Calculated properties

Within r2SCAN on HSE06 geometries, a pair made of a native N interstitial and a Fe atom occupying a Ga lattice site ($\mathrm{N_{i}}$–$\mathrm{Fe_{Ga}}$) in wurtzite GaN (charge 0, spin 2, about Cs symmetry, nucleus: Ga with 4 N at 1.93 to 1.96 Å, 3.18 Å from the atom with the most spin, mean of 2 alike) (remark: the isotropic part lacks core polarization; in a test radical the isotropic part was over 25% off the all-electron value) is found to have an isotropic hf interaction constant a of ⁶⁹Ga of 7.36 MHz and an axial hyperfine coupling constant b of ⁶⁹Ga (with A∥ = a + 2b) of 1.00 MHz. Within PBEsol on HSE06 geometries, a pair made of Cu at an interstitial site and a Ga atom occupying a Si lattice site ($\mathrm{Cu_{i}}$–$\mathrm{Ga_{Si}}$) in α-quartz SiO$_{2}$ (charge +1, spin 1/2, about C1 symmetry, nucleus: Ga with 4 O at 1.74 to 1.91 Å, part of the defect, 2.8 Å from the atom with the most spin) (remark: the isotropic part lacks core polarization) is found to have an isotropic hf interaction constant a of ⁶⁹Ga of -18.3 MHz and an axial hyperfine coupling constant b of ⁶⁹Ga (with A∥ = a + 2b) of 0.45 MHz. An Au atom occupying a Ga lattice site ($\mathrm{Au_{Ga}}$) in monoclinic Ga$_{2}$O$_{3}$ (charge -1, spin 1/2, on the Ga site with 6 O at a mean 2.00 Å, about C1 symmetry, nucleus: Ga with 4 O at 1.80 to 1.86 Å, 3.37 Å from the atom with the most spin) was studied in r2SCAN on HSE06 geometries (remark: the isotropic part lacks core polarization; in a test radical the isotropic part was over 25% off the all-electron value), where its isotropic hf interaction constant a of ⁶⁹Ga equals 18.7 MHz and its axial hyperfine coupling constant b of ⁶⁹Ga (with A∥ = a + 2b) equals 2.30 MHz. Zn on Ga's site next to interstitial H in zinc-blende GaP [F-43m] (charge -1, spin 1/2, about Cs symmetry, nucleus: Ga with 4 P at 2.37 to 2.58 Å, with the most spin) was studied in r2SCAN on HSE06 geometries (remark: this charge is never the stable one; the isotropic part lacks core polarization; in a test radical the isotropic part was over 25% off the all-electron value), where its isotropic hf interaction constant a of ⁶⁹Ga equals 1617 MHz and its axial hyperfine coupling constant b of ⁶⁹Ga (with A∥ = a + 2b) equals 58.8 MHz. A pair made of the vacancy and a substitutional Ga impurity ($\mathrm{V_{Ge}}$–$\mathrm{Ga_{Ge}}$) in diamond-cubic Ge [#227] (at the measured lattice, charge -2, spin 1/2, about Cs symmetry, nucleus: Ga with 3 Ge at 2.43 Å, part of the defect, 3.73 Å from the atom with the most spin) was studied in PBEsol on HSE06 geometries (remark: probably depends on the cell's size; sensitive to the k-mesh; the isotropic part lacks core polarization), where its isotropic hf interaction constant a of ⁶⁹Ga equals -6.90 MHz and its axial hyperfine coupling constant b of ⁶⁹Ga (with A∥ = a + 2b) equals 2.66 MHz. A pair made of a Ga atom occupying a Mg lattice site and a B atom occupying a Mg lattice site ($\mathrm{Ga_{Mg}}$–$\mathrm{B_{Mg}}$) in MgO [#225] (charge +1, spin 1/2, about Cs symmetry, nucleus: Ga with 6 O at 1.96 to 2.13 Å, part of the defect, 3.47 Å from the atom with the most spin) was studied in HSE06 (remark: this charge is never the stable one; the isotropic part lacks core polarization), where its isotropic hf interaction constant a of ⁶⁹Ga equals 4.91 MHz and its axial hyperfine coupling constant b of ⁶⁹Ga (with A∥ = a + 2b) equals 0.25 MHz. Within r2SCAN on HSE06 geometries, Fe at an interstitial site ($\mathrm{Fe_{i}}$) in zinc-blende GaAs [#216] (charge +1, spin 3/2, about C3v symmetry, nucleus: Ga with 4 As at 2.45 to 2.47 Å, 4.75 Å from the atom with the most spin, mean of 3 alike) (remark: the isotropic part lacks core polarization; in a test radical the isotropic part was over 25% off the all-electron value) is found to have an isotropic hf interaction constant a of ⁶⁹Ga of 10.8 MHz and an axial hyperfine coupling constant b of ⁶⁹Ga (with A∥ = a + 2b) of 0.90 MHz.